Calculated properties

[a learned potential] trigonal LiIn₂ in P3̄m1: ML-potential energy change for the most favourable interchange of two atoms (ML-relaxed cells, not DFT-relaxed) = 0.00 eV, E(lowest other ordering) − E(crystal) from an ML potential (ML-relaxed cells without DFT relaxation, smallest cells only unless clearly negative in another) = -57 meV per atom